Computed values

r2SCAN predicts that V2Re [P-3m1, No. 164] has a shear modulus of 100 GPa and a Young's modulus of 267 GPa.

r2SCAN predicts that NaCu5S3 [P6_322, No. 182] has a shear modulus of 25 GPa and a Young's modulus of 64 GPa.

r2SCAN predicts that YCoNi3B [P6/mmm] has a shear modulus of 73 GPa and a Young's modulus of 190 GPa.

r2SCAN+rVV10 gives VGaGe [Fdd2, No. 43] a shear modulus of 96 GPa and a Young's modulus of 224 GPa.

r2SCAN gives RbScO2 [P63/mmc] a shear modulus of 63 GPa and a Young's modulus of 158 GPa.

r2SCAN gives CoRuP2 [P63/mmc] a shear modulus of 92 GPa and a Young's modulus of 241 GPa.

r2SCAN predicts that MgZn2-type KAu2 has a shear modulus of 24 GPa and a Young's modulus of 64 GPa.

PBEsol predicts that AgMgIn2V3O12 [C2/c, No. 15] has a shear modulus of 28 GPa and a Young's modulus of 76 GPa.

r2SCAN gives LuPaO4 [I4_1/amd, No. 141] a shear modulus of 91 GPa and a Young's modulus of 238 GPa.

r2SCAN predicts that Li12Cu5MgAl15Se7S25 [P1, No. 1] has a shear modulus of 25 GPa and a Young's modulus of 64 GPa.

r2SCAN+rVV10 predicts that Sn5Se6 [C2/m, No. 12] has a shear modulus of 21 GPa and a Young's modulus of 55 GPa.

r2SCAN predicts that ThMo2O8 [I4/m, No. 87] has a shear modulus of 26 GPa and a Young's modulus of 61 GPa.

r2SCAN gives TiRu3 [Pm-3m] a shear modulus of 104 GPa and a Young's modulus of 276 GPa.

r2SCAN gives La2BeB7 [P4bm] a shear modulus of 134 GPa and a Young's modulus of 310 GPa.

r2SCAN+rVV10 predicts that Ag2CdSiTe3Se [Cm] has a shear modulus of 14 GPa and a Young's modulus of 38 GPa.

r2SCAN predicts that CoNi4Cu11 [R3m, No. 160] has a shear modulus of 68 GPa and a Young's modulus of 180 GPa.

r2SCAN+U predicts that Na3VO4 [I-42m, No. 121] has a shear modulus of 20 GPa and a Young's modulus of 54 GPa.

r2SCAN+rVV10 gives CsAsO3 [P2_1/c, No. 14] a shear modulus of 10 GPa and a Young's modulus of 27 GPa.

r2SCAN predicts that BiAs3O6 [P4_332, No. 212] has a shear modulus of 11 GPa and a Young's modulus of 26 GPa.

r2SCAN predicts that MoAs2S [P-1, No. 2] has a shear modulus of 40 GPa and a Young's modulus of 99 GPa.

r2SCAN gives ThHfMoRe3 [P6_3mc, No. 186] (spin-unpolarized) a shear modulus of 9.8 GPa and a Young's modulus of 28.9 GPa.

r2SCAN gives HfZr3Sn4O12 [P1] a shear modulus of 51 GPa and a Young's modulus of 119 GPa.

r2SCAN predicts that Ti5Pt2B8 [Immm, No. 71] has a shear modulus of 182 GPa and a Young's modulus of 438 GPa.

r2SCAN predicts that Ti14W4B4C17 [P-3m1, No. 164] has a shear modulus of 203 GPa and a Young's modulus of 492 GPa.